## trigonal V3Mo5N8 [P-3m1, #164]
HSE06 results
DOS near EF (about ±0.4 eV): 0.383 states/eV per atom